C₄H₅BrAtN₃ (P1̄) by HSE06+D3 (remark: doubtful) -> hole eff. mass (directional harmonic avg.) 5.226 m_0
BaLa2FeO6 (R-3) by PBEsol -> net spin moment 0.2 μ_B/atom
C₃H₆N₈ (P1̄), (001)-plane biaxial strain: +2% by HSE06+BSE -> Eb (lowest direct exciton) 1.210 eV, optical gap (lowest bright exciton) 4.165 eV, refractive index at λ = 589 nm from the Bethe–Salpeter equation 1.902
MgCu₂GeTe₄ (Amm2) by PBEsol+D3(BJ) (remark: doubtful: it includes the strain energy of another functional's geometry) -> total-energy difference E − E(ordered I4̄2m) 47.37 meV/atom
K₆AsBi (P6̄m2) by PBEsol -> volume per atom 40 Å^3/atom
ZrPtSSe₃ (Cm) by rev-vdW-DF2 -> absorption edge at α = 10 μm⁻¹ 1.078 eV, 589 nm reflectivity 40.47 %, n at 589 nm 3.611, imaginary refractive index (589 nm) 1.732, n at 193 nm 1.492, imaginary refractive index (193 nm) 1.865
MgYPd₅AsP (P4mm) by r2SCAN -> calculated band gap 0.0 eV
Zn₂RhAl₃ (R3̄m), at 10 GPa by r2SCAN -> calculated band gap 0.0 eV
Zn2InAs2 (I4/mmm) by PBEsol (remark: without LO-TO splitting) -> highest Γ-point phonon frequency 194 cm⁻¹
Mn₂FePtNi₂ (P4mm) by r2SCAN -> formation energy -0.3 eV atom⁻¹
EuAgTeF (P4/nmm) by PBEsol -> unit cell dimension a 4.216 Å, cell length c 9.463 Å, calculated density 8.024 g/cm3, ⟨dNN⟩ 2.683 Å, minimum distance from Te to its nearest neighbors 2.859 Å, longest Te bond length in the first coordination shell 2.859 Å
NbRh₂Zn (Fm3̄m) by LDA -> electronic density of states near the Fermi level (within about 0.2 eV) 0.810 states/eV per atom, mean Fermi speed 2.647 10⁵ m/s
NiGeO₃ (R3̄), R3̄-ordered, unlike-pair fraction 62% by PBEsol (remark: not the ground state) -> C44 73.07 GPa, highest Γ-point phonon frequency of the simulation cell 658.8 cm⁻¹, maximum local spin moment 1.544 μB, energy per atom referenced to the R3̄-ordered phase with 25% unlike pairs 115.7 meV/atom, Poisson's ratio (Voigt–Reuss–Hill average) 0.330, longitudinal wave velocity of the polycrystalline aggregate 6.884 km/s
LaAlP2O6 (R-3m), at 10 GPa by PBEsol -> calculated band gap 3.1 eV
W₃CrO₁₂ (Cm) by r2SCAN (remark: doubtful) -> hole eff. mass (directional harmonic avg.) 1.745 m_0
U2N3I3 (Pm) by r²SCAN+rVV10 -> formation energy -1.1 eV atom⁻¹
InSbSe₄ (P2/c) by rVV10 -> electronic density of states near the Fermi level (within about 0.4 eV) 0.229 states/eV per atom
Sb₃Al₅PAs₇ (Pm) by HSE06 -> calculated band gap 0.0 eV
Pd2Ni12CuAg (Cmmm) by r2SCAN (remark: doubtful: two programs disagree under PBEsol) -> electronic density of states near the Fermi level (within about 0.4 eV) 1.101 states/eV per atom
CdZnTe₂ (Pmm2) by PBEsol -> volume per atom 31 Å^3/atom
CaTiSeO₆ (P312), in the unit cell of CaGeSeO₆ by r2SCAN -> ⟨dNN⟩ 1.869 Å, mean Ti-site bond distance (CN = 6) 1.934 Å
TaRu₃ (Pmm2) by MS-PBEl -> volume per atom 14 Å^3/atom
Ag₂AuGa₄ (C2/m) by PBEsol -> electronic density of states near the Fermi level (within about 0.2 eV) 0.314 states/eV per atom, G_VRH 14.41 GPa, Young's modulus E in the Hill approximation 40.18 GPa, Poisson's ratio (Voigt–Reuss–Hill average) 0.395, longitudinal wave velocity of the polycrystalline aggregate 2.986 km/s, polycrystalline shear wave velocity 1.247 km/s
TiAg (I41/amd) by PBEsol+SOC -> electronic density of states near the Fermi level (within about 0.2 eV) 1.097 states/eV per atom, maximum local spin moment 1.012 μB, maximum absolute site-resolved orbital moment m_orb 0.007 μB, energy per atom referenced to the P4/mmm structure 52.75 meV/atom
TaMo₈ (I4/mmm), at 4.5 GPa by PBEsol -> volume per atom 15 Å^3/atom
YPd₆Sb (P4/mmm) by PET-MAD-S 1.6 (machine-learned potential) -> volume per atom 17 Å^3/atom
TiRu5Al4 (P4/mmm) by HSEsol -> electronic density of states near the Fermi level (within about 0.2 eV) 0.443 states/eV per atom
Mn5Fe (Amm2) by r2SCAN (remark: doubtful: a missing or small moment may come from starting with too little spin, or none) -> formation energy 0.5 eV atom⁻¹
ZnV₂O₄ (R3m), moments aligned ferromagnetically by PBEsol -> unit cell dimension a 5.848 Å, cell length c 14.82 Å, calculated density 5.250 g/cm3, ⟨dNN⟩ 1.940 Å; vs experimental value: ZnV2O4 (Fd-3m): density 5100 kg/m³
CoPt₅ (C2/m), at 16 GPa by r2SCAN -> longitudinal wave velocity of the polycrystalline aggregate 4.798 km/s, polycrystalline shear wave velocity 2.254 km/s, Debye temperature (elastic) 313.6 K
CoNi₅Al (I4mm) by PET-OMat-S (machine-learned potential) -> C44 130.9 GPa, Poisson's ratio (Voigt–Reuss–Hill average) 0.299, longitudinal wave velocity of the polycrystalline aggregate 6.115 km/s, polycrystalline shear wave velocity 3.274 km/s, Debye temperature (elastic) 487.3 K
TiMo₃W₂PtCu (Pm) by r²SCAN+SOC (remark: doubtful: it includes the strain energy of another functional's geometry) -> formation energy 0.0 eV atom⁻¹